{"formula": "regular Al-O bond near the interface between a-Al₂O₃ and the bixbyite-structure In₂O₃(001) beneath it", "case": "0.4 Å into the amorphous Al2O3 from interface 1, total charge 0, reaction: Al-O + H2O → Al-OH + H-O", "xc": "HISS + transition-state theory with a kT/h prefactor", "remark": "one path at one site in one model; the bonds that change differ from those named; an end point may not be fully relaxed; not checked against measurements", "decadic logarithm of the ZPVE-corrected rate constant of the reverse reaction in s⁻¹ at 125 °C": 2.7, "decadic logarithm of the ZPVE-corrected rate constant of the reverse reaction in s⁻¹ at 400 °C": 7.1}
{"formula": "vacant O site near the boundary between non-crystalline SiO₂ and non-crystalline InGaZnO₄", "case": "6.4 Å into the amorphous InGaZnO4 from interface 1, total charge +2, reaction: H in the O vacancy + H on a nearby anion → the vacancy + H2", "xc": "r2SCAN + transition-state theory with a kT/h prefactor", "remark": "one path at one site in one model; not checked against measurements", "decadic logarithm of the ZPVE-corrected rate constant of the reverse reaction in s⁻¹ at 125 °C": 8.3, "decadic logarithm of the ZPVE-corrected rate constant of the reverse reaction in s⁻¹ at 400 °C": 10.4}
{"formula": "Ge3≡Ge• dangling bond near the GeO₂/Ge(001) interface", "case": "1.5 Å into the Ge from interface 2, total charge 0, reaction: Ge-H → bare Ge + H in a nearby bond", "xc": "HISS + transition-state theory with a kT/h prefactor", "remark": "one path at one site in one model; may include a change elsewhere in the stack; more than one step, with one saddle converged; the products have a lower arrangement; not checked against measurements", "decadic logarithm of the ZPVE-corrected rate constant of the reverse reaction in s⁻¹ at 125 °C": 5.6, "decadic logarithm of the ZPVE-corrected rate constant of the reverse reaction in s⁻¹ at 400 °C": 8.8}
{"formula": "Si3≡Si• dangling bond near the HfO₂/Si(001) interface", "case": "0.7 Å into the Si from interface 2, the lower (001) face of Si against HfO2, total charge +1, reaction: Si-H → bare Si + H in a nearby bond", "xc": "HISS + transition-state theory with a kT/h prefactor", "remark": "one path at one site in one model; the atom ends bonded to another, not bare; the products have a lower arrangement; a carrier stays in the bands, so the reacting atoms have another charge; the same calculation in HSE06 missed its lab check", "decadic logarithm of the ZPVE-corrected rate constant of the reverse reaction in s⁻¹ at 125 °C": 5.4, "decadic logarithm of the ZPVE-corrected rate constant of the reverse reaction in s⁻¹ at 400 °C": 8.7}
{"formula": "N3≡Ga• dangling bond near the SiO₂/Al₀.₂₅Ga₀.₇₅N polar-face interfaces", "case": "0.6 Å into the Al0.25Ga0.75N from interface 1, the metal face, (0001), of Al0.25Ga0.75N against SiO2, total charge +1, reaction: Ga-H + H on an anion → bare Ga + H2", "xc": "HISS + transition-state theory with a kT/h prefactor", "remark": "one path at one site in one model; not checked against measurements", "decadic logarithm of the ZPVE-corrected rate constant of the reverse reaction in s⁻¹ at 125 °C": 10.0, "decadic logarithm of the ZPVE-corrected rate constant of the reverse reaction in s⁻¹ at 400 °C": 11.4}
{"formula": "Si₄O₅N₂ on a Si(001) substrate", "case": "Si dangling bond (backed by three Si, a centre of the Pb family) near the interface, 0.9 Å into the Si from interface 1, total charge 0, reaction: Si-H + HF → Si-F + H2", "xc": "r2SCAN + transition-state theory with a kT/h prefactor", "remark": "one path at one site in one model; not checked against measurements", "decadic logarithm of the ZPVE-corrected rate constant of the reverse reaction in s⁻¹ at 125 °C": -11.4, "decadic logarithm of the ZPVE-corrected rate constant of the reverse reaction in s⁻¹ at 400 °C": -1.3}
{"formula": "Si dangling bond backed by two C and one N near the nitrided SiO₂/4H-SiC(112̄0) interface", "case": "0.6 Å into the 4H-SiC from interface 2, total charge -1, reaction: Si-H → H in one of that atom's back bonds", "xc": "r2SCAN + transition-state theory with a kT/h prefactor", "remark": "one path at one site in one model; the bonds that change differ from those named; the same calculation in HSE06 missed its lab check", "decadic logarithm of the ZPVE-corrected rate constant of the reverse reaction in s⁻¹ at 125 °C": 10.7, "decadic logarithm of the ZPVE-corrected rate constant of the reverse reaction in s⁻¹ at 400 °C": 11.8}
{"formula": "a Ge dangling bond (backed by three Si) near the interface of SiO2 on relaxed Si0.75Ge0.25(001)", "case": "0.5 Å into the Si0.75Ge0.25 from interface 2, total charge +1, reaction: Ge-H + H in a bond of the channel → bare Ge + H2", "xc": "HSE06 + transition-state theory with a kT/h prefactor", "remark": "one path at one site in one model; this method missed its lab check", "decadic logarithm of the ZPVE-corrected rate constant of the reverse reaction in s⁻¹ at 125 °C": 3.0, "decadic logarithm of the ZPVE-corrected rate constant of the reverse reaction in s⁻¹ at 400 °C": 7.3}
{"formula": "vacant O site near the boundary between non-crystalline HfO₂ and non-crystalline In₂O₃", "case": "2.6 Å into the amorphous In2O3 from interface 2, total charge 0, reaction: the O vacancy + H2 → 2 H on its cations", "xc": "HSE06 + transition-state theory with a kT/h prefactor", "remark": "one path at one site in one model; may include a change elsewhere in the stack; not checked against measurements", "decadic logarithm of the ZPVE-corrected rate constant of the reverse reaction in s⁻¹ at 125 °C": -2.0, "decadic logarithm of the ZPVE-corrected rate constant of the reverse reaction in s⁻¹ at 400 °C": 4.3}
{"formula": "a Ga dangling bond (backed by three N) near the interface of Al2O3 on Al0.25Ga0.75N(0001)", "case": "0.9 Å into the Al0.25Ga0.75N from interface 1, the Ga face, (0001), of Al0.25Ga0.75N against Al2O3, total charge 0, reaction: Ga• + HF → Ga-F + H", "xc": "HISS + transition-state theory with a kT/h prefactor", "remark": "one path at one site in one model; the released atom ends up bonded, not free; not checked against measurements", "decadic logarithm of the ZPVE-corrected rate constant of the reverse reaction in s⁻¹ at 125 °C": 4.2, "decadic logarithm of the ZPVE-corrected rate constant of the reverse reaction in s⁻¹ at 400 °C": 8.0}
{"formula": "Si_2O≡Si dangling bond near the Si(001)/Al₂O₃ interface", "case": "0.6 Å into the Si from interface 2, the lower (001) face of Si against Al2O3, total charge +1, reaction: Si-H → bare Si + H in a nearby bond", "xc": "r2SCAN + transition-state theory with a kT/h prefactor", "remark": "one path at one site in one model; the same calculation in HSE06 missed its lab check", "decadic logarithm of the ZPVE-corrected rate constant of the reverse reaction in s⁻¹ at 125 °C": 6.5, "decadic logarithm of the ZPVE-corrected rate constant of the reverse reaction in s⁻¹ at 400 °C": 9.4}
{"formula": "an O vacancy near the interface of amorphous Y2O3 on amorphous SiO2", "case": "0.7 Å into the amorphous Y2O3 from interface 1, total charge +1, reaction: H in the O vacancy → the vacancy + H on a nearby anion", "xc": "r2SCAN + transition-state theory with a kT/h prefactor", "remark": "one path at one site in one model; the products have a lower arrangement; not checked against measurements", "decadic logarithm of the ZPVE-corrected rate constant of the reverse reaction in s⁻¹ at 125 °C": 4.4, "decadic logarithm of the ZPVE-corrected rate constant of the reverse reaction in s⁻¹ at 400 °C": 8.1}